With r2SCAN, we obtain for Ti6BSe2 [P-62m] a colour CIELAB (L*) of 80, a colour CIELAB (a*) of -2, a colour CIELAB (b*) of 8 and a colour CIELAB (C*) of 9.
Calculations on Ba2Cu3Ge5 [Ibam] with r2SCAN yield a nearest neighbours (Cu–Ge) of 2.53 Å and a nearest neighbours (Ba–Ge) of 3.31 Å.
With r2SCAN, we obtain for Cu2GaBS4 [I-4] a bulk modulus of 101 GPa.
With r2SCAN, we obtain for CaAl2O(BO3)2 [R32] a gap slope with pressure of 31.5 meV/GPa, a calculated gap slope with log volume of -3.36 eV, a calculated least direct gap slope with log volume of -3.45 eV and a hydrostatic bulk modulus of 107 GPa.
With r2SCAN, we obtain for V2CuGa [Pmmm] a reflectance (450 nm) of 58 %, a reflectance (550 nm) of 55 %, a reflectance (633 nm) of 53 % and a reflectance (650 nm) of 53 %.
Calculations on Kurrol's salt (NaPO3) [P21/c] with HSE06 yield a calculated band gap of 7.06 eV.
Calculations on BaPdAg2In4 [R-3m] with r2SCAN yield an absorption of a small sphere in water (400 to 700 nm) of 18 μm²/μm³ and an absorption of a small sphere in water (700 to 1350 nm) of 5.1 μm²/μm³.
With r2SCAN, we obtain for MgAg6Zn12 [R-3m] a resistivity times mean free path along worst axis of 17.2 ×10⁻¹⁶ Ω m².
With r2SCAN+U, we obtain for Li3PuCl7 [Cm] a nearest neighbours (Li–Cl) of 2.29 Å and a nearest neighbours (Pu–Cl) of 2.60 Å.
With r2SCAN, we obtain for K2(N3)Br [P4/mbm] an electron density of states mass of 0.89 m_e, an effective density of conduction states at 300 K of 2.1e+19 per cm³, a distance to the next conduction band of 0.42 eV, a hole mass of 2.1 m_e, a hole density of states mass of 4.0 m_e and an effective density of valence states at 300 K of 2e+20 per cm³.
With r2SCAN, we obtain for Sc4HfNi5 [P4/mmm] an absorption of a small sphere in water (400 to 700 nm) of 19 μm²/μm³ and an absorption of a small sphere in water (700 to 1350 nm) of 10 μm²/μm³.
With r2SCAN+U, we obtain for A-site-ordered perovskite Cu3Mn4ThO12 a plasma frequency of 2.48 eV, a rms Fermi velocity of 3.37 ×10⁵ m/s, a resistivity times mean free path of 28.8 ×10⁻¹⁶ Ω m² and a spin polarisation of current of 100 %.
With r2SCAN+rVV10, we obtain for Ba4SbPCl2 [P2/m] an electron density of states mass of 0.98 m_e, an effective density of conduction states at 300 K of 2.4e+19 per cm³, a distance to the next conduction band of 0.00 eV, a hole mass of 1.2 m_e, a hole density of states mass of 2.8 m_e and an effective density of valence states at 300 K of 1.2e+20 per cm³.
Calculations on Y6TeSe2S3 [C2/m] with r2SCAN yield a colour CIELAB (L*) of 78, a colour CIELAB (a*) of -1, a colour CIELAB (b*) of 28 and a colour CIELAB (C*) of 28.
Calculations on CrPN3 [Amm2] with r2SCAN yield a states at the Fermi level per eV per atom of its element (Cr 3d) of 0.54, a states at the Fermi level per eV per atom of its element (P 3p) of 0.034 and a states at the Fermi level per eV per atom of its element (N 2p) of 0.16.
Calculations on Ca2Ru3CuGe4 [P-4m2] with r2SCAN yield a mean Bader basin volume (Ca) of 13.6 Å³, a mean Bader basin volume (Ru) of 19.9 Å³, a mean Bader basin volume (Cu) of 14.8 Å³ and a mean Bader basin volume (Ge) of 19.3 Å³.